[BSE on r2SCAN] Al5As3S3 (#25): linear dichroism of the S K edge = 0.21 Mb, depth of the S K edge's first peak under the conduction band by the Bethe-Salpeter equation = -0.4 eV
[phonons at Γ and the response to a field (r2SCAN)] CuGaSeS (I212121): static permittivity, as AMSET was given it = 10.8, polar phonon's effective energy = 34 meV